Simulation summary

r2SCAN+rVV10 run on hexafluoroacetylacetone (enol) adsorbed on hydroxylated monoclinic HfO2(001), with 7.6 bridging OH per nm², coverage 0.95 per nm², intact (remark: not checked against measurements; at best metastable, as a reacted form is lower in r2SCAN+rVV10) finished: adsorption energy (negative if bound) = -1.20 eV